First-principles data

When AgZnGaS3 in Cm is calculated with DFT (PBEsol) (remark: doubtful), the mean electronic dielectric constant ε_∞ is 7.186 and the static refractive index n(0) averaged over directions is 2.681. When Rb2CaMgSb2 in P-4m2 is calculated with SOGGA (remark: doubtful), the mean electronic dielectric constant ε_∞ is 7.122 and the static refractive index n(0) averaged over directions is 2.669. When MgK2ZnH6 in Fm-3m is calculated with r2SCAN+D4, the mean electronic dielectric constant ε_∞ is 4.029, the static refractive index n(0) averaged over directions is 2.007 and the birefringence (n_e − n_o) is 0.000. We ran r2SCAN+D3(BJ)-ATM on LuScB2O6 in R-3 (lattice fixed to that of LuAlB2O6) and found that its mean electronic dielectric constant ε_∞ is 3.516, its static refractive index n(0) averaged over directions is 1.875 and its birefringence (n_e − n_o) is -0.077. We ran DFT (PBEsol) on SnPbSi2O8 in Cmm2 (remark: doubtful) and found that its mean electronic dielectric constant ε_∞ is 4.933 and its static refractive index n(0) averaged over directions is 2.221. We ran HLE16 on tetragonal YOF (+3% shear deformation between [110] and [001]) and found that its mean electronic dielectric constant ε_∞ is 3.008 and its static refractive index n(0) averaged over directions is 1.734. In experiments on unstrained YOF (tetragonal, P4/nmm), the refractive index is 1.728 (at 589 nm, middle principal value). We ran DFT (PBEsol) on Ba5N2S2 in C2/m (remark: doubtful) and found that its mean electronic dielectric constant ε_∞ is 7.016 and its static refractive index n(0) averaged over directions is 2.649. When CsGeP in P3m1 is calculated with DFT (PBEsol) (remark: doubtful), the mean electronic dielectric constant ε_∞ is 12.03 and the static refractive index n(0) averaged over directions is 3.469. We ran DFT (r2SCAN) on VBiO5 in C2/c (+1.5% biaxial strain parallel to (001)) (remark: doubtful) and found that its mean electronic dielectric constant ε_∞ is 4.582 and its static refractive index n(0) averaged over directions is 2.140. When K2LiScBr6 in I4/m is calculated with DFT (PBEsol), the mean electronic dielectric constant ε_∞ is 3.600, the static refractive index n(0) averaged over directions is 1.897 and the birefringence (n_e − n_o) is -0.008. We ran AM05 on Mg3MoO6 in R3 and found that its mean electronic dielectric constant ε_∞ is 4.574, its static refractive index n(0) averaged over directions is 2.139 and its birefringence (n_e − n_o) is -0.024. We ran r2SCAN+D4 on CdSiP2 chalcopyrite and found that its mean electronic dielectric constant ε_∞ is 9.608 and its static refractive index n(0) averaged over directions is 3.100. As measured, CdSiP2 (I-42d) has a refractive index of 3.379 (at 632.8 nm, along c, 300 K). When Mg2BeHgZn2S6 in C2 is calculated with r2SCAN+D4, the mean electronic dielectric constant ε_∞ is 5.181 and the static refractive index n(0) averaged over directions is 2.276. When SrLi2GeS2Se2 in C2 is calculated with DFT (r2SCAN), the mean electronic dielectric constant ε_∞ is 4.909 and the static refractive index n(0) averaged over directions is 2.216. When BaCaSiS4 in P2_1/m is calculated with DFT (PBEsol), the mean electronic dielectric constant ε_∞ is 5.149 and the static refractive index n(0) averaged over directions is 2.269. When FrAu2CuTe2 in C2/m is calculated with r2SCAN+D3(BJ) (remark: doubtful), the mean electronic dielectric constant ε_∞ is 7.143 and the static refractive index n(0) averaged over directions is 2.673.